DFT results

We ran r2SCAN+rVV10 on a surface Zr atom (bonded to 6 O; 1.8 Å below the adsorbate-free surface's top heavy atom) beside reacted Hf(NEt2)4 (turned into C16H41HfN4 (with H from the slab, on O)) on hydroxylated (-111) face of monoclinic-phase ZrO2 bearing 4.5 bridging OH groups per square nanometer (surface coverage 0.56 nm⁻²) (remark: other products may be lower) and found that its shortest bond length Zr-O is 2.09 Å and its longest bond length Zr-O is 2.15 Å.